Formula  Space group  Case  Theory  Remark  Result
α-Al2O3  -  platinum atom occupying an aluminum lattice site (Pt_{Al}), net spin 0 μB at charge +1 and 1 μB at charge 0  HISS  such values missed their lab check  vertical PL energy, conduction band electron captured by the defect at q = +1 3.02 eV; vertical excitation energy from the defect level to the CBM, initial charge state 0 6.56 eV; vertical emission energy for recombination of a valence band hole with the defect in charge state 0 2.89 eV; vertical photoionisation energy for hole release from charge state +1 6.42 eV
diamond cubic Si  Fd-3m  Au on Si's site next to interstitial Mn, net spin 3 μB at charge +1 and 4 μB at charge 0  DFT-HSE06  may be a broken-symmetry spin state; such energies were too low in their lab check  vertical PL energy, conduction band electron captured by the defect at q = +1 0.58 eV; vertical excitation energy from the defect level to the CBM, initial charge state 0 0.77 eV; vertical emission energy for recombination of a valence band hole with the defect in charge state 0 0.37 eV; vertical photoionisation energy for hole release from charge state +1 0.56 eV
hexagonal La2O3  P-3m1  Sb on La's site, net spin 0 μB at charge +2 and 1 μB at charge +1, in a metastable form at charge +1  HISS  one charge is never the lowest (negative U); such values missed their lab check  vertical PL energy, conduction band electron captured by the defect at q = +2 0.14 eV; vertical excitation energy from the defect level to the CBM, initial charge state +1 4.65 eV
rutile TiO2  P42/mnm  Mn on Ti's site, net spin 3 μB at charge 0 and 4 μB at charge -1  DFT-r2SCAN  depends on the cell's size; such energies were too low in their lab check  vertical PL energy, conduction band electron captured by the defect at q = 0 0.11 eV; vertical excitation energy from the defect level to the CBM, initial charge state -1 1.64 eV
baddeleyite-type HfO2  -  oxygen divacancy (Vac_{O}–Vac_{O}), on the O site with 4 Hf neighbours at a mean 2.20 Å and the O site with 4 Hf neighbours at a mean 2.20 Å, net spin 0 μB at charge 0 and 1 μB at charge -1, in a metastable form at charge 0  DFT-HSE06  the host also self-traps holes; such energies were too low in their lab check  vertical emission energy for recombination of a valence band hole with the defect in charge state -1 4.16 eV; vertical photoionisation energy for hole release from charge state 0 5.57 eV
MgO  Fm-3m  interstitial H, net spin 1 μB at charge 0 and 0 μB at charge -1  DFT-HSE06  one charge is never the lowest (negative U); such energies were too low in their lab check  vertical PL energy, conduction band electron captured by the defect at q = 0 0.34 eV; vertical excitation energy from the defect level to the CBM, initial charge state -1 4.21 eV; vertical emission energy for recombination of a valence band hole with the defect in charge state -1 2.33 eV; vertical photoionisation energy for hole release from charge state 0 6.20 eV
monoclinic Ga2O3  -  defect pair of a carbon atom occupying an oxygen lattice site and an interstitial hydrogen atom (C_{O}–H_{i}), on the O site with 3 Ga neighbours at a mean 1.91 Å, net spin 1 μB at charge 0 and 0 μB at charge -1  HISS  one charge is never the lowest (negative U); the host also self-traps holes; such values missed their lab check  vertical emission energy for recombination of a valence band hole with the defect in charge state -1 1.89 eV; vertical photoionisation energy for hole release from charge state 0 4.41 eV
ZB GaAs  -  defect pair of an arsenic-on-gallium antisite defect and a vacant gallium site (As_{Ga}–Vac_{Ga}), net spin 1 μB at charge 0 and 0 μB at charge -1  DD-r2SCAN  such values missed their lab check  vertical PL energy, conduction band electron captured by the defect at q = 0 0.78 eV; vertical photoionisation energy for hole release from charge state 0 0.56 eV
4H-SiC  P63mc  defect pair of a vanadium atom occupying a silicon lattice site and an interstitial hydrogen atom, on the quasi-cubic site of Si, net spin 1 μB at charge -1 and 2 μB at charge -2  DD-r2SCAN  such values missed their lab check  vertical PL energy, conduction band electron captured by the defect at q = -1 0.58 eV; vertical excitation energy from the defect level to the CBM, initial charge state -2 1.29 eV; vertical emission energy for recombination of a valence band hole with the defect in charge state -2 2.21 eV; vertical photoionisation energy for hole release from charge state -1 2.92 eV
zincblende CdTe  -  niobium atom occupying a cadmium lattice site (Nb_{Cd}), net spin 1 μB at charge +2 and 2 μB at charge +1  DFT-HSE06  such energies were too low in their lab check  vertical PL energy, conduction band electron captured by the defect at q = +2 1.13 eV; vertical photoionisation energy for hole release from charge state +2 0.38 eV
α-quartz SiO2  P3221  silver atom occupying a silicon lattice site (Ag_{Si}), net spin 1 μB at charge -2 and 0 μB at charge -3, in a metastable form at charge -3  DFT-HSE06  an unsure charge correction; such energies were too low in their lab check  vertical PL energy, conduction band electron captured by the defect at q = -2 0.13 eV; vertical excitation energy from the defect level to the CBM, initial charge state -3 3.36 eV; vertical emission energy for recombination of a valence band hole with the defect in charge state -3 4.46 eV; vertical photoionisation energy for hole release from charge state -2 7.69 eV
monoclinic ZrO2  P21/c  Pb on Zr's site, net spin 1 μB at charge -1 and 0 μB at charge -2  HISS  one charge is never the lowest (negative U); the host also self-traps holes; such values missed their lab check  vertical emission energy for recombination of a valence band hole with the defect in charge state -2 2.35 eV; vertical photoionisation energy for hole release from charge state -1 4.61 eV
bixbyite In2O3  Ia-3  arsenic atom occupying an oxygen lattice site (As_{O}), net spin 1 μB at charge +2 and 0 μB at charge +1  DFT-r2SCAN  it has rearranged away from the named sites; one charge is never the lowest (negative U); the host also self-traps holes; such energies were too low in their lab check  vertical emission energy for recombination of a valence band hole with the defect in charge state +1 0.22 eV; vertical photoionisation energy for hole release from charge state +2 1.58 eV
diamond (C)  -  defect pair of the vacancy and an interstitial hydrogen atom (Vac_{C}–H_{i}), net spin 0 μB at charge +1 and 1 μB at charge 0  HISS  may be a broken-symmetry spin state; such values missed their lab check  vertical PL energy, conduction band electron captured by the defect at q = +1 5.32 eV; vertical excitation energy from the defect level to the CBM, initial charge state 0 5.69 eV; vertical emission energy for recombination of a valence band hole with the defect in charge state 0 0.33 eV; vertical photoionisation energy for hole release from charge state +1 0.70 eV
wurtzite AlN  P63mc  Os on Al's site, net spin 2 μB at charge -1 and 3 μB at charge -2  DD-r2SCAN  a lower electronic state was found; such values missed their lab check  vertical PL energy, conduction band electron captured by the defect at q = -1 0.33 eV; vertical excitation energy from the defect level to the CBM, initial charge state -2 2.71 eV; vertical emission energy for recombination of a valence band hole with the defect in charge state -2 3.94 eV; vertical photoionisation energy for hole release from charge state -1 6.31 eV
cubic Y2O3  Ia-3  nickel atom occupying an yttrium lattice site (Ni_{Y}), on the Y site with 6 O neighbours at a mean 2.28 Å, net spin 1 μB at charge +2 and 0 μB at charge +1, in a metastable form at charge +2  DFT-HSE06  the same atoms are lower as another defect; such energies were too low in their lab check  vertical PL energy, conduction band electron captured by the defect at q = +2 4.02 eV
HfZrO4  Pc  defect pair of a tantalum atom occupying a hafnium lattice site and an interstitial hydrogen atom (Ta_{Hf}–H_{i}), net spin 0 μB at charge 0 and 1 μB at charge -1, in a metastable form at charge -1  DD-r2SCAN  the host also self-traps holes; such values missed their lab check  vertical emission energy for recombination of a valence band hole with the defect in charge state -1 4.21 eV; vertical photoionisation energy for hole release from charge state 0 6.03 eV
zincite (ZnO)  -  defect pair of a tin atom occupying a zinc lattice site and an interstitial hydrogen atom (Sn_{Zn}–H_{i}), net spin 1 μB at charge +2 and 0 μB at charge +1  DFT-r2SCAN  one charge is never the lowest (negative U); the pair isn't bound at some charges; such energies were too low in their lab check  vertical PL energy, conduction band electron captured by the defect at q = +2 0.48 eV; vertical photoionisation energy for hole release from charge state +2 0.78 eV
CaF2  Fm-3m  vacant calcium site (Vac_{Ca}), net spin 0 μB at charge 0 and 1 μB at charge -1  DD-r2SCAN  a lower electronic state was found; such values missed their lab check  vertical PL energy, conduction band electron captured by the defect at q = 0 2.84 eV; vertical photoionisation energy for hole release from charge state 0 9.92 eV
cubic CeO2  -  scandium atom occupying a cerium lattice site (Sc_{Ce}), net spin 1 μB at charge 0 and 0 μB at charge -1  DFT-HSE06  such energies were too low in their lab check  vertical PL energy, conduction band electron captured by the defect at q = 0 1.30 eV; vertical photoionisation energy for hole release from charge state 0 2.33 eV
zincblende ZnSe  F-43m  vacant selenium site (Vac_{Se}), net spin 1 μB at charge +1 and 0 μB at charge 0  DFT-HSE06  one charge is never the lowest (negative U); such energies were too low in their lab check  vertical PL energy, conduction band electron captured by the defect at q = +1 0.24 eV; vertical photoionisation energy for hole release from charge state +1 2.18 eV
tetragonal GeO2  -  vacant germanium site (Vac_{Ge}), net spin 1 μB at charge -3 and 0 μB at charge -4  DD-r2SCAN  such values missed their lab check  vertical PL energy, conduction band electron captured by the defect at q = -3 0.61 eV; vertical excitation energy from the defect level to the CBM, initial charge state -4 3.57 eV; vertical emission energy for recombination of a valence band hole with the defect in charge state -4 1.43 eV; vertical photoionisation energy for hole release from charge state -3 4.39 eV
InGaZnO4  P2/m  defect pair of a gallium-on-zinc antisite defect and a zinc-on-gallium antisite defect (Ga_{Zn}–Zn_{Ga}), with its cations ordered, net spin 1 μB at charge +1 and 0 μB at charge 0, in a metastable form at charge 0  DFT-HSE06  such energies were too low in their lab check  vertical PL energy, conduction band electron captured by the defect at q = +1 1.70 eV; vertical photoionisation energy for hole release from charge state +1 1.32 eV
sinoite (Si2N2O)  -  copper atom occupying a silicon lattice site (Cu_{Si}), net spin 2 μB at charge -1 and 1 μB at charge -2  DFT-r2SCAN  such energies were too low in their lab check  vertical PL energy, conduction band electron captured by the defect at q = -1 2.56 eV; vertical excitation energy from the defect level to the CBM, initial charge state -2 3.85 eV; vertical emission energy for recombination of a valence band hole with the defect in charge state -2 1.78 eV; vertical photoionisation energy for hole release from charge state -1 3.07 eV